DFT results

Pd2SeS2Cl in C2/m was studied in r²SCAN+rVV10, where its net magnetic moment equals 0.00 μB/atom.
SrMnO₃ in Pm3̄m was studied in r²SCAN+U, where its net magnetic moment equals 0.00 μB/atom.